First-principles data

| compound | space group | case | method | remark | change in the relaxed work of separation per W atom (its segregation energy from the crystal to the new surface, negative if it embrittles) [eV] | relative change in the relaxed work of separation (from the pure crystal's) [%] |
|---|---|---|---|---|---|---|
| Rh | Fm-3m, No. 225 | cleavage along a (111) plane doped with W at Rh sites, Γ_W = 4.0 nm⁻² (1 per 4 primitive 2D cells), cell charge q = 0, cleaved between atomic planes spaced by 2.19 Å | PBEsol on rescaled r2SCAN geometries | the same calculation in r2SCAN missed its lab check; may be of another magnetic state | 0.54 | 7.1 |
| Ru | P63/mmc, No. 194 | cleavage along a (0001) plane doped with W at Ru sites, Γ_W = 3.95 nm⁻² (1 per 4 primitive 2D cells), cell charge q = 0, cleaved between atomic planes spaced by 2.13 Å | PBEsol on rescaled r2SCAN geometries | the same calculation in r2SCAN missed its lab check | 0.14 | 1.5 |